First-principles data

At the r²SCAN level, the (310) facet of cubic Ca4GeSiO8 (space group F-43m) (remark: perhaps lowered by a distortion) shows a surface formation energy of 0.99 J/m^2.
At the r²SCAN+rVV10 level, the (103) facet of orthorhombic Sc2ZrN (space group Immm) shows a surface formation energy of 1.60 J/m^2.
According to r²SCAN, the (010) surface of Zn8CrTa15N32 (space group P1) (remark: may be polar) has a surface formation energy of 1.56 J/m^2.
At the GGA-PBEsol level, the (112) surface of Ta5Ru6Rh (space group Immm) shows a surface formation energy of 2.81 J/m^2.
At the r²SCAN level, the (01-12) surface of Lu15Bi16ZrO48 (space group R3) shows a surface formation energy of 0.63 J/m^2.
According to r²SCAN, the (110) facet of tetragonal Ag2InGaS4 (space group I-4) has a surface formation energy of 0.76 J/m^2.
At the r²SCAN level, the (001) facet of orthorhombic YZr4N6 (space group Cmcm) shows a surface formation energy of 1.78 J/m^2.
According to r²SCAN, the (11-2) surface of Ag2ZnSnSeS3 (space group Cm) has a surface formation energy of 0.45 J/m^2.
According to r²SCAN, the (001) facet of tetragonal CaAl12 (space group I4/mmm) has a surface formation energy of 0.87 J/m^2.
At the r²SCAN level, the (010) surface of NaCdGe (space group P21/c) shows a surface formation energy of 0.54 J/m^2.
At the r²SCAN level, the (110) facet of defect chalcopyrite ZnAl2Te4 (remark: may be polar) shows a surface formation energy of 0.49 J/m^2.
At the r²SCAN level, the (01-1) surface of Mg8Hg3ZrS12 (space group P1) shows a surface formation energy of 0.46 J/m^2.
At the r²SCAN+rVV10 level, the (0001) surface of K3V3O8 (space group P-3m1) (remark: may be polar) shows a surface formation energy of 0.68 J/m^2.
At the r²SCAN level, the (22-3) surface of PtSi15B8P8 (space group C2) shows a surface formation energy of 1.48 J/m^2.
At the r²SCAN level, the (100) facet of body-centered cubic Pd shows a surface formation energy of 1.85 J/m^2. Experiment gives Pd (fcc, Fm-3m) a mean surface energy of 2.1 J/m².
At the r²SCAN level, the (111) facet of cubic NiCd (space group Fd-3m) shows a surface formation energy of 1.03 J/m^2.